Calculated properties

According to transition-state theory on r2SCAN+rVV10 (no better than guessing on published processes), the initial uptake of tetrakis(ethylmethylamido)hafnium with no inhibitor on TiN(111), with a full layer of NH in the places of the next N versus amorphous SiO2 with 4.1 OH per nm² (gas-phase precursor at a pressure of 10 Pa) (remark: this method missed its lab check on sticking probabilities; first steps on ideal surfaces, not a film's selectivity; one patch of a glass that a learned potential made; the slab has a lower form; this approach missed its lab check on selectivity; uptake on NH-covered TiN is rough; uptake on SiO2 may be too high) has a log10 of the uptake rate on NH-covered TiN over that on SiO2 (150 °C) of -13.5, a log10 of the uptake rate on NH-covered TiN over that on SiO2 (250 °C) of -13.1 and a log10 of the uptake rate on NH-covered TiN over that on SiO2 (350 °C) of -12.7.